With LAK, we obtain for an oxygen vacancy in an O-excess (1.1 nm⁻²) stack of amorphous SiO2 between Ru(0001) electrodes (2-fold Si-coordinated site in a-SiO2, 10.3 Å from the electrode's outermost plane at interface 2, 10.5×10¹³ cm⁻²) (remark: one site in one model) a stable charge state for EF at the electrode Fermi level of 0.00 e and a Bader electron transfer from the defect to the electrode of 0.00.
Calculations on a H–H defect pair (H_i–H_i) in beta-Si3N4 (charge 0, atom: N with 3 Si at 1.73 to 1.74 Å, 2.5 Å from the defect) with HSE06 ΔSCF on r²SCAN geometries (remark: such values missed their lab check) yield a N 1s XPS chemical shift vs. the equivalent site in the defect-free crystal of -0.07 eV and a N 1s core-level binding energy shift relative to the average over N sites in the perfect crystal of 0.03 eV.
Calculations on the gas-phase dissociative ionization e⁻ + BMe(PH3) → B(PH3) + CH3⁺ + 2 e⁻ with B2GP-PLYP-D3(BJ)//ωB97X-D3(BJ) (remark: not checked against measurements; a ground state's spin is unsure) yield a thermochemical onset at 0 K of 13.45 eV.
With r²SCAN+rVV10, we obtain for the reaction Hf(NMe2)3* → Hf(NMe2)2* + NMe2* (further dissociation; following Hf(NMe2)4 → Hf(NMe2)3* + NMe2*; the grafted Hf is bonded to two O of the surface) on bare amorphous InGaZnO4 (1.16 nm² cell) (remark: not checked against measurements; one patch of a glass that a learned potential made; the initial surface has a lower form) an E_rxn to the product, at the best site located of -1.15 eV.
Calculations on the reaction MoO2Cl2 → MoOCl2* + O* at a full inhibitor layer of acetylacetone (enol) (bound by Hacac → C5H7O2* + ½ H2; 3.3 per nm²) on bare Mo(110) (1.54 nm² cell, gas at 10 Pa) with transition-state theory on r²SCAN+rVV10 (remark: not checked against measurements; from a constrained structure, not a true saddle; the adsorbed precursor is ionized, so this holds only at about one per cell; the inhibitors move aside, over an unknown barrier; the top may be a constrained point on the way into the layer; with estimated vibrations) yield an Arrhenius activation energy of the surface reaction starting from the adsorbed state at 400 °C of 0.33 eV, a log10 of the prefactor of the reaction from the adsorbed state in s⁻¹ at 400 °C of 11.8, a log10 of the forward rate constant from the adsorbed state (s⁻¹) at 400 °C of 9.4 and a log10 of the forward turnover frequency in s⁻¹ at 400 °C, neglecting the reverse reaction of 2.0.
Calculations on CH3CHCHC(CH3)O adsorbate on CoSi2(111), Si-terminated with detailed balance with unit sticking on r²SCAN+rVV10//rev-vdW-DF2 (remark: the same calculation in rev-vdW-DF2 missed its lab check on binding energies) yield a log10 k_des(200 °C) in s⁻¹ of -2.0, a log10 k_des(300 °C) in s⁻¹ of 1.7 and a log10 k_des(400 °C) in s⁻¹ of 4.3.
Calculations on gaseous CrI (name: chromium monoiodide) with ωB97M-V//ωB97X-D3(BJ) (remark: not checked against measurements; includes a large, rough spin-orbit shift) yield a vertical ionization energy of 7.97 eV and an adiabatic ionisation potential (AIP) of 7.96 eV.
Calculations on gaseous Mo(NtBu)2F2 (name: bis(tert-butylimido)difluoromolybdenum) with B2GP-PLYP-D3(BJ)//ωB97X-D3(BJ) (remark: not checked against measurements) yield a vertical electron affinity EA_v of -0.31 eV, an EA (adiabatic) of 0.88 eV and a vertical photodetachment energy of the anion of 1.52 eV.
With r2SCAN, we obtain for an O atom (bonded to 2 In and 1 Ga at 1.80 to 2.15 Å) (the higher in coupling of 2 such) in amorphous InGaZnO_x (In/Ga/Zn molar ratio 2/1/1) (defect-free quenched configuration #3) (remark: such values missed their lab check; a learned potential made the glass) a nuclear quadrupole coupling constant C_Q of ¹⁷O of 5.61 MHz and a quadrupolar asymmetry parameter ηQ of 0.10.
Calculations on F on O's site in amorphous In-Ga-Zn oxide (In:Ga:Zn = 1:3:2) (at an O site originally bonded to Ga at 1.86 Å, Ga at 1.87 Å, Ga at 2.19 Å, In at 2.30 Å, Fermi level at the conduction band minimum, against ½F2 and ½O2) with HISS (remark: a learned potential made the glass; not checked against measurements; one site in one model; the ion has left its site, so it's more like an interstitial near a neutral vacancy) yield an energy of formation for charge state -1 of -0.09 eV.
Calculations on the reaction SiHCl(g) → SiHCl* (addition to dangling bonds; one Si atom bonds to the bare site) at a bare C atom at a step's edge on otherwise H-covered 4H-SiC(0001) with bilayer steps (a neighbouring C bears H, 2.62 nm² cell) with rev-vdW-DF2//r²SCAN+rVV10 (remark: not checked against measurements) yield a reaction energy relative to the separated reactants of -2.28 eV.
With LAK + Landauer transport, we obtain for the (214) twin boundary in C11b MoSi2 (remark: the same calculation in r2SCAN missed its lab check on pure metals' clean boundaries; sensitive to the cell, as the crystal has few channels) a resistance–area product (RA) of 10.7 fΩ m², a mean probability of electron backscattering at the interface of 56.0 % and an area-normalised Landauer conductance, G/A of 0.05221 ×10¹⁵ S/m².
With PBE0-D3(BJ), we obtain for gaseous Zr(NMe2)3(acac) (acac: acetylacetonato) a dipole moment of 2.94 D, a HOMO level of -5.38 eV, a theoretical HOMO-LUMO energy gap of 3.85 eV, a ZPE of 937.0 kJ/mol, a molar entropy under standard conditions of pressure, 298 K of 680 J/(mol K) and a harmonic wavenumber of the most intense infrared absorption of 1660 1/cm.
With PBE0-D3(BJ), we obtain for the gas-phase reaction SiH2Br2 → SiBr2 + H2 (remark: the same calculation in ωB97M-V missed its lab check) a single-step barrier height in enthalpy at 298 K of 276.9 kJ/mol and a STS − S_reactants at 298 K and 1 bar, single step of 7 J/(mol K).
Calculations on a 6-atom Ag cluster on Ru(0001), with a full layer of H in fcc hollows (no reaction with the surface) with RPBE (remark: the same calculation in r2SCAN+rVV10 missed its lab check) yield an energy of the heaped or upright form less the flat-lying form of -0.37 eV.
Calculations on an O atom (bonded to 2 In and 2 Zn; 3.78 Å from the defect) at interstitial H (charge -1; as a hydroxyl; nearest metals Zn at 2.5 Å, Zn at 2.6 Å, Ga at 2.9 Å, In at 3.4 Å and Ga at 3.5 Å) in amorphous InGaZnO_x (In/Ga/Zn molar ratio 1/1/2) with r2SCAN (remark: such values missed their lab check; a learned potential made the glass; metals trap two of the electrons, and in HSE06 such forms are almost never as stable as charge +1) yield a nuclear quadrupole coupling constant C_Q of ¹⁷O of -1.62 MHz and a quadrupolar asymmetry parameter ηQ of 0.52.
Calculations on the etch step (*Ge)2(*SiH)Ge(OH) + H2O(g) + H2O(g) → (*Ge)2Ge(OH)2 + *SiH2 + H2O(g) (H2O breaking the Ge-Si dimer bond, with a second H2O as the proton's relay) on Si0.5Ge0.5(100)-(2×1), with one H on each dimer atom (1.22 nm² cell) with r²SCAN+rVV10 (remark: not checked against measurements; one random arrangement of the alloy) yield a joint adsorption energy of both molecules prior to reaction, with negative values for bound states of -0.92 eV, an energy of the separated products relative to the separated reactants of -0.41 eV, an energy change from the separated reactants to the products as adsorbed, desorption not included of -0.67 eV and a desorption energy of the volatile product of 0.27 eV.
Calculations on the reaction HexSH → C6H13S* + H* (by S-H scission, opening one of the surface's Si-O bonds; HexSH = hexanethiol) on methylated amorphous SiO2 as a model for SiOCH, with 2.8 Si–CH3 nm⁻² and 1.4 OH nm⁻² (at a gas pressure of 10 Pa, in a 1.45 nm² simulation cell) with transition-state theory on r²SCAN+rVV10 (remark: this method missed its lab check on sticking probabilities; one patch of a glass that a learned potential made; the slab may have a lower form; with estimated vibrations) yield a log10 of the prefactor of the reaction from the adsorbed state in s⁻¹ at 250 °C of 11.9 and a log10 of the forward rate constant from the adsorbed state (s⁻¹) at 250 °C of -5.9.
Calculations on ZnO (wurtzite), Li content 16.7% and Y content 16.7% of cation sites (unstressed single-domain crystal, disorder represented by a single Zn32Li8Y8O48 quasirandom cell) with PBEsol (remark: the same calculation in r2SCAN+rVV10 missed its lab check) yield a piezoelectric strain coefficient d33 of 20.9 pm/V, a piezoelectric strain coefficient d31 of -9.2 pm/V, a piezoelectric strain coefficient d15 of -11.3 pm/V and a piezoelectric strain coefficient d33,f of a laterally clamped film, along c of 10.72 pm/V.
Calculations on the attack of aqueous OH⁻ on the SiGe cluster model SiH2(OH)-Si(GeH3)3 with cleavage of the Si–Si bond (3 additional explicit water molecules, 1 M etchant, associative mechanism) with LC-ωPBE-D3(BJ)/SMD//B3LYP-D4 (remark: this method missed its lab check; in ωB97M-V/SMD it lies below a neighboring minimum, so is no barrier from that side) yield a Gibbs energy change from the separated reactants to transition state 2 (Si–Si bond scission) at 25 °C of 32.2 kJ/mol.
Calculations on the gas-phase fragmentation reaction [RuCl(OH)]⁺ → [OH]⁺ + RuCl with ωB97M-V//ωB97X-D3(BJ) (remark: not checked against measurements) yield a dissociation energy D_0 of 7.42 eV.
Calculations on N at an interstitial site (N_i) in baddeleyite-type HfO2 (net spin moment: 0 μB for charge +1, 1 μB for charge 0, metastable defect configuration for charge 0) with HISS (remark: depends on the cell's size; the host also self-traps holes; such values missed their lab check) yield a vertical photoluminescence energy for hole capture at charge 0 of 5.23 eV.
Calculations on the CH3CH2CHC* ⟶ CH3CHCHC* + H* dissociation on the mixed Ru/Si-terminated (110) facet of RuSi (CsCl type) with rev-vdW-DF2 yield a r(C···H) of the scissile bond in the transition structure of 1.85 Å, a transition-state imaginary-mode wavenumber with immobile slab atoms, sign dropped of 22 1/cm, a Q_ads^TS (Bader, net) of -1.21 e and a zero-point vibrational energy correction to the forward reaction barrier of -0.12 eV.
Calculations on the CH3 adsorbate on Cu(111) with rev-vdW-DF2 yield a shortest adsorbate-to-substrate C–Cu bond distance of 2.23 Å and a d_C–H of the adsorbed species of 1.11 Å.